With optB88-vdW, we obtain for Ti4NbGa3 (100) (I4/mmm) (10.9 Å slab) a calculated band gap of 0.00 eV.
Calculations on Ta2Mn (001) (I4/mmm) (9.7 Å slab) with HSE06 yield a calculated band gap of 0.00 eV.
With HISS, we obtain for Mg2Cd3STe4 (11-20) (R3m) (4.5 Å slab) a calculated band gap of 3.48 eV.
With HSE06, we obtain for Ba2TaS2Se2 (100) (I4/mmm) (9.5 Å slab) a calculated band gap of 0.00 eV.
Calculations on a (110)-oriented film of Y2CuGa (about 7 Å thick, with gold in place of the outermost gallium) with SOGGA yield a calculated band gap of 0.00 eV.
Calculations on Li4SnPbI8 (P-1) with N12 yield a calculated band gap of 2.04 eV.
With r2SCAN, we obtain for CaZrNi2Sb2 (11-20) (R3m) (8.7 Å slab) a calculated band gap of 0.26 eV.
With PBEsol, we obtain for the (100) surface of HfZrTa2Si2 (I4mm) (7.6 Å film) a calculated band gap of 0.00 eV.
Calculations on a (101)-oriented film of FePt4Pd (with a thickness of about 11 Å) with HSE06 yield a calculated band gap of 0.00 eV.
With PBEsol, we obtain for the (010) surface of Y2FeNiGe4 (Amm2) (4.1 Å film) a calculated band gap of 0.00 eV.
Calculations on ScZrGe (P4/nmm) with HSE06 yield a calculated band gap of 0.00 eV.
Calculations on BaMnF6 (R-3m) with r2SCAN yield a calculated band gap of 3.42 eV.
Calculations on ScBi2S4Cl (C2/m) with r2SCAN yield a calculated band gap of 2.14 eV.
Calculations on Ru3Ni (11-20) (P-6m2) (4.0 Å slab) with HISS yield a calculated band gap of 0.00 eV.
With r2SCAN, we obtain for CsHg2GaTe4 (001) (I222) (9.4 Å slab) a calculated band gap of 1.91 eV.
Calculations on LaYPt2 (110) (Amm2) (10.2 Å slab) with HSE06 yield a calculated band gap of 0.00 eV.